First-principles data

Q: What does DFT-r2SCAN give for Zr4CuC2 in Cmcm, orthorhombic?
A: The mean Bader basin volume V_Bader of Zr is 14.7 Å3, the mean Bader basin volume V_Bader of Cu is 23.1 Å3 and the mean Bader basin volume V_Bader of C is 15.4 Å3.

Task: estimate the r²SCAN+U result for RbLiNpCl6 in P-31c.
Answer: Np-site μ_spin magnitude (incl. SOC) 2.73 Bohr magnetons and total ms (with SOC) 2.87 μB per formula unit

Q: What does DFT-r2SCAN give for Fe2Ni7Zn2 in P-1, triclinic?
A: The formation energy from the elements is -0.1 eV atom⁻¹.

Q: What does DFT-r2SCAN give for thiospinel CuZr2S4?
A: The optical reflectivity R at 450 nm is 29 %, the optical reflectivity R at 550 nm is 40 %, the optical reflectivity R at 633 nm is 37 % and the optical reflectivity R at 650 nm is 38 %.